r2SCAN+rVV10 run on bare NiSi(010), in the setting Pnma, whose b is the shortest axis, inhibitor layer of aniline (bound by aniline → C6H6N* + H*), 1.13 nm² cell, 0.9 molecules per nm² (remark: the slab has a lower form) finished: mean d(N-Ni) of the bonds to the surface = 2.10 Å, mean d(C-Si) of the bonds to the surface = 1.90 Å, average Bader partial charge of the largest surface-bound fragment of a molecule = -0.64 e, supercell dipole moment change from the uninhibited surface, positive when the positive end points to the vacuum = 0.57 e Å